Calculated properties

Formula, Case, Functional, Remark, Average oxygen Born charge along a [e], "avg. O Born effective charge (BEC, bb component) [e]", Average c-axis Born charge of oxygen [e]
perovskite SrTiO3 with 1 Sr replaced by La and 1 Ti by Al in a supercell of 4 formula units, "lowest arrangement found, (111) film at +2% biaxial strain, space group P1, pseudocubic axes a ≤ b ≤ c", PBEsol on r2SCAN+rVV10 geometries, not checked against measurements; for one orientation of the dopants, -2.89, -2.93, -2.95
rutile cell of 16 TiO2 formula units in which germanium replaces 1 of the titanium atoms, "stress-free, space group Fmmm, the ideal rutile cell's axes a ≤ b", PBEsol on r2SCAN+rVV10 geometries, not checked against measurements, -3.03, -3.03, -3.68
lead-doped TiO2 anatase (1 Pb in place of titanium and 1 vacant oxygen site in 12 formula units), "most stable arrangement identified, P1 cell fully relaxed at 0 GPa, ideal anatase axis convention with a ≤ b", PBEsol on r2SCAN+rVV10 geometries, not checked against measurements; the anatase cell is partly reconstructed, -2.95, -3.17, -2.74
SrTiO3 perovskite, "(111) epilayer with 0% biaxial strain, sp. gr. R3c, pseudocubic a ≤ b ≤ c", PBEsol on r2SCAN+rVV10 geometries, not checked against measurements; its symmetry isn't settled, -3.24, -3.24, -3.24